Formula	Symmetry	System	Functional	Remark	Result
gas-phase dissociation RhMe⁻ → Rh + CH3⁻	-	-	ωB97M-V//ωB97X-D3(BJ)	not checked against measurements; a ground state's spin is unsure; an atom's spin-orbit lowering may be too small	dissociation energy (T = 0 K) 3.19 eV
Y_i in amorphous InGaZnO4	-	E_F = (E_VBM + E_CBM)/2	HSE06 on r²SCAN geometries	not checked against measurements; a learned potential made the glass	thermodynamically stable charge state 3 e
zinc blende AlP	-	Be substitutional on Al (Be_Al), defect charge of -1	PBEsol (partly with r²SCAN force constants) + T-matrix	not checked against measurements; the defect's scattering is probably a little low; a weak resonance can come from the cell's size	frequency of resonant phonon scattering 5.9 THz
Si	Fd-3m, cubic	intrinsic SF on (111)	DFT (r2SCAN)	-	normal displacement across the fault (positive for expansion) 0.04 Å
the aqueous cleavage of the Si-N bond of Si(OH)3-NHSiH3 (a cluster model of silicon nitride) by H3PO4	-	3 further explicit waters, etchant at 1 mol/L, associative path	PBE0-D3(BJ)/SMD//B3LYP-D4	this method missed its lab check; ωB97M-V's Si-N barriers are far below those from measured etch rates	Gibbs free energy barrier at 25 °C (largest rise from the reactants or any preceding minimum) 39.0 kJ mol⁻¹; log10 of the reaction rate per bond in 1/s from the Eyring equation at 25 °C with 1 M etchant 6.0
titanium-doped HfO2 in the polar Pca2_1 phase, Ti on 6.25% of cation sites	-	-2% biaxially strained (001) film, disorder represented by a single Hf30Ti2O64 SQS, concerted polarization flip via Pbcm as the oxygens pass between cations from one side of their plane to the other	r²SCAN+rVV10	-	mean anion travel with respect to the cation sublattice 0.669 Å; average dynamical charge per anion along the switching path -1.98 e
unsupported 6-cation-layer (100) slab cleaved from ferroelectric o-Hf0.5Zr0.5O2 (Pca21)	-	polar axis along c, alternating Hf and Zr planes, 1 NH3 adsorbed per 26 Å² surface cell on each side	one-shot HSE06 on r²SCAN+rVV10 orbitals and geometries	not checked against measurements	surface energy (mean of both faces, relative to the crystal and free NH3 at 0 K) 0.85 J/m²; energy measured from the monoclinic (P21/c) bulk and a reservoir of free NH3 at 0 K 291.0 meV per cation; energy of the uncleaved crystal above the bulk monoclinic phase (space group P21/c) 66.1 meV per cation; integral adsorption energy per NH3, starting from the uncovered film (negative for exothermic uptake) -0.961 eV
a-InGaZnO (In:Ga:Zn = 4:2:3)	-	O atom (bonded to 1 In, 1 Ga and 1 Zn; 2.87 Å from the defect) at an O vacancy holding two H (charge +2; as one H on metal and a hydroxyl; the missing O was bonded to 1 In, 1 Ga and 2 Zn; nearest metals Ga at 1.8 Å, Zn at 2.1 Å, In at 2.5 Å, Zn at 2.9 Å and Zn at 3.5 Å)	DFT (r2SCAN)	such values missed their lab check; a learned potential made the glass	NQCC C_Q for ¹⁷O 5.79 MHz; quadrupole asymmetry parameter η 0.39
Nb	Im-3m, cubic	free-standing (110) nanofilm (thickness 0.23 nm), 1 ML, T = 300 K, I ∥ [1-1-1]	PBEsol on rescaled r²SCAN geometries	not checked against measurements	ballistic conductance per unit width 7.43 G₀/nm; ballistic conductance per unit cross-sectional area 2.48 ×10¹⁵ S/m²; per-area ballistic conductance ratio (G/A)/(G/A)_bulk 1.29; conductivity ratio σ/σ_bulk assuming equal, constant relaxation times 1.34
interstitial N at the coincidence interface of Al-terminated θ-CuAl2(001) with TiN(001)	-	0.72 nm² of interface per solute atom, surface cell ratio 1:4, relative rotation 0°, residual TiN strain 0.3% / 0.3%	DFT (r2SCAN)	this method missed its lab check; an idealized interface, with no sites tried inside the TiN	Rice-Wang strengthening energy per solute atom (positive = strengthening, negative = embrittling), solute remaining on the TiN surface 2.44 eV; shift in the work of separation per unit interface area due to segregation, for cleavage leaving the solute on TiN 0.54 J/m²
gas-phase dissociative electron attachment e⁻ + Ga(C5Me5)Me2 → GaMe2⁻ + C5Me5	-	-	B2GP-PLYP-D3(BJ)//ωB97X-D3(BJ)	not checked against measurements	0 K thermochemical threshold energy 1.94 eV
the aqueous oxidation of the Si-Si bond of Si(SiH3)2(OH)-SiH3 (a cluster model of silicon) by H2O2	-	2 further explicit waters, etchant at 1 mol/L, multistep oxidation	LC-ωPBE-D3(BJ)/SMD//B3LYP-D4	this method missed its lab check; the change with temperature is unreliable	log10 of the reaction rate per bond in 1/s from the Eyring equation at 80 °C with 1 M etchant -7.5
Rh(C2H4)2Cp adsorbed on Rh(111)	-	-	rev-vdW-DF2	-	ΔZPVE on adsorption -0.07 eV; net atoms-in-molecules (AIM) charge of the adsorbate 0.10 e; ΔΦ_ads at an area of 1.57 nm² per adsorbate -1.12 eV; highest harmonic vibrational frequency of the adsorbate 3113 1/cm
the reaction Ti(NH)Cl* → TiCl* + NH* on N/Ti-terminated TiN(100)	-	-	r²SCAN+rVV10//rev-vdW-DF2	the same calculation in rev-vdW-DF2 missed its lab check; the saddle has no imaginary mode on a rigid slab	activation energy (E_a) relative to the adsorbed reactant state 2.64 eV
Al(CH3CH(CH2)CH3)2(EtCp) adsorbed on Al-terminated RuAl(100)	-	-	rev-vdW-DF2	this method missed its lab check	surface binding energy of the adsorbate, E_b (negative if bound) -1.98 eV; E_form (ref. Al(s), CH4(g), H2(g)) 10.06 eV
pair of bare Ru(0001) and, as its reference, amorphous HfO2 with 6.7 OH/nm²	-	initial uptake of HfCl4 after the inhibitor butylphosphonic acid (100 Pa; a full layer wherever it stays), precursor partial pressure 10 Pa	transition-state theory on r²SCAN+rVV10 (no better than guessing on published processes)	this method missed its lab check on sticking probabilities; first steps on ideal surfaces, not a film's selectivity; one patch of a glass that a learned potential made; this approach missed its lab check on selectivity; uptake on HfO2 may be too high; uptake on Ru(0001) is rough	log10(R_Ru(0001)/R_HfO2) for uptake at 150 °C -22.2; log10(R_Ru(0001)/R_HfO2) for uptake at 250 °C -18.3